First-principles data

Q: What does HSE06 give for the neutral B_i defect in hexagonal In1 Ni6 Sn1 (P-6m2) (24 atoms per supercell)?
A: The average DOS within approximately ±0.4 eV of the Fermi level is 0.364 states/eV per atom.

Q: What does HSE06 give for triclinic Fe6 Ni4 Pd3 Pt1 (P1) (remark: doubtful: the cells may be in different spin or electronic states, so their differences needn't come from the stated change)?
A: The average DOS within approximately ±0.4 eV of the Fermi level is 0.356 states/eV per atom, the spin polarization near E_F is -42.55 % and the highest spin moment of any atom is 3.333 Bohr magnetons.

Task: estimate the r2SCAN+SOC result for the neutral H_i defect in hexagonal C1 Hf1 Te1 Zr1 (P6_3mc) (32 atoms per supercell).
Answer: average DOS within approximately ±0.4 eV of the Fermi level 0.265 states/eV per atom

Task: estimate the r2SCAN+SOC result for delafossite PdCoO2 (R-3m).
Answer: average DOS within approximately ±0.4 eV of the Fermi level 0.176 states/eV per atom